Computed values

CuNi2O4 in Fd-3m, no. 227 by r2SCAN+U → modulus of elasticity in shear 32.1 GPa, Young's modulus 91.0 GPa, Poisson's ratio (μ) 0.42, mass density 5.98 g/cm^3, bulk modulus 187 GPa, universal anisotropy index A^U 3.9
K5O6Re in C2/m, no. 12 by DFT-r2SCAN → modulus of elasticity in shear 25.0 GPa, Young's modulus 63.1 GPa, Poisson's ratio (μ) 0.26, mass density 4.00 g/cm^3, bulk modulus 43.8 GPa, universal anisotropy index A^U 1.1
Ti2FeIr2AuAl2 in P-4m2 by DFT-r2SCAN → modulus of elasticity in shear 62.0 GPa, Young's modulus 168 GPa, Poisson's ratio (μ) 0.36, mass density 11.3 g/cm^3, bulk modulus 195 GPa, universal anisotropy index A^U 2.6
C2Nb4PS in P-6m2, no. 187 by DFT-r2SCAN → modulus of elasticity in shear 122 GPa, Young's modulus 309 GPa, Poisson's ratio (μ) 0.26, mass density 6.93 g/cm^3, bulk modulus 214 GPa, universal anisotropy index A^U 0.17
Au2Sb in C2/m, no. 12 by DFT-r2SCAN → modulus of elasticity in shear 18.5 GPa, Young's modulus 52.1 GPa, Poisson's ratio (μ) 0.41, mass density 13 g/cm^3, bulk modulus 93.4 GPa, universal anisotropy index A^U 3.6
orthorhombic Ba2Cu3HoO7 by DFT-r2SCAN → modulus of elasticity in shear 65.9 GPa, Young's modulus 169 GPa, Poisson's ratio (μ) 0.28, mass density 7.20 g/cm^3, bulk modulus 121 GPa, universal anisotropy index A^U 0.52 [experimental value: density 7.09 g/cm³, bulk modulus 167 GPa (powder, oxygen-deficient O7-δ, high-pressure X-ray diffraction)]
Sc2ZnGa3 in Fmmm by DFT-r2SCAN → modulus of elasticity in shear 66.8 GPa, Young's modulus 161 GPa, Poisson's ratio (μ) 0.21, mass density 5.81 g/cm^3, bulk modulus 88.4 GPa, universal anisotropy index A^U 0.40
Ag2Ba3In9 in Immm, no. 71 by DFT-r2SCAN → modulus of elasticity in shear 26.1 GPa, Young's modulus 64.8 GPa, Poisson's ratio (μ) 0.24, mass density 6.96 g/cm^3, bulk modulus 41.4 GPa, universal anisotropy index A^U 0.45